{"compound": "Cu12SnSi5O18", "space_group": "P1", "system": "no spin", "method": "B3LYP", "calculated density [g/cm³]": 4.35}
{"compound": "Pt31GeS32", "space_group": "Imm2", "method": "r2SCANh", "calculated band-gap energy [eV]": 0.89}
{"compound": "Mg2Sn5Te8", "space_group": "P-3m1", "method": "r2SCAN", "heat of formation [eV per atom]": -0.40}
{"compound": "B2 Bi1 In1 O6", "space_group": "R-3, #148", "method": "HSE06", "cell volume per atom [A^3/atom]": 11.7}
{"compound": "Al1 Se2", "space_group": "P-3m1, #164", "method": "r2SCAN+rVV10", "cell volume per atom [A^3/atom]": 20.8}
{"compound": "Hf1 Mn1 O3", "space_group": "R3c, #161", "system": "(0001)-oriented surface", "method": "r2SCAN+U", "specific surface energy [J m-2]": 1.61}
{"compound": "Cu3 Ta1 Te4", "space_group": "Fmm2, #42", "system": "(012)-oriented surface", "method": "r2SCAN+rVV10", "remark": "may be polar", "specific surface energy [J m-2]": 0.63}
{"compound": "Ca3 Ge1 S4 Y2", "space_group": "C2/m, #12", "system": "(010)-oriented surface", "method": "r2SCAN", "specific surface energy [J m-2]": 0.62}
{"compound": "LaPt3", "space_group": "Pm-3m", "system": "interstitial B", "method": "r2SCAN", "binding energy (BE) of one additional B atom [eV]": 2.12, "excess volume of the cell with one added B atom over the pristine cell [Å^3]": 7.8, "Δμ_tot of the cell upon incorporation of a single B atom [μB]": 0.00}
{"compound": "PaAlC2", "space_group": "P3m1", "system": "(10-10) surface", "method": "r2SCAN", "remark": "may be polar", "specific surface energy [J m-2]": 1.32}
{"compound": "Al1 Mg1 Nd3 S7", "space_group": "P6₃, #173", "method": "r2SCAN", "cell volume per atom [A^3/atom]": 22.4}
{"compound": "Al2 S1 Se1", "space_group": "R3m, #160", "method": "HSE06", "calculated minimum direct band gap [eV]": 3.37, "calculated band gap including spin-orbit coupling [eV]": 2.51, "calculated density [g/cm³]": 2.60, "formation energy ΔE_cp relative to the most competing phases [meV per atom]": 13}